First-principles data

PBE run on cubic gallium bismuthide (F4̄3m, cubic), at the lattice parameters of GaSb (remark: without LO-TO splitting) finished: highest phonon wavenumber at q = 0 (without LO–TO splitting) = 207 cm⁻¹
r²SCAN run on beta-HGaO₂ (remark: without LO-TO splitting) finished: highest phonon wavenumber at q = 0 (without LO–TO splitting) = 2807 cm⁻¹
PET-OMat-S (machine-learned potential) run on LiNbO3-type magnesium metastannate, uniaxial [0001] strain of -3%, laterally clamped (remark: without LO-TO splitting) finished: highest phonon wavenumber at q = 0 (without LO–TO splitting) = 666 cm⁻¹
CHGNet 0.3.0 (machine-learned potential) run on cubic magnesium telluride (F4̄3m, cubic) (remark: without LO-TO splitting) finished: highest phonon wavenumber at q = 0 (without LO–TO splitting) = 166 cm⁻¹; vs experimental value: MgTe (phase not stated): zone-centre TO phonon 235 cm⁻¹ (300 K, Raman spectroscopy)